| Formula | Space group | Case | Method | Energy of substitution [eV] |
|---|---|---|---|---|
| InScY₂N₄ | C2/m, No. 12 | Cd substitutional on In, 1 in 4 | GGA-PBEsol | 1.5 |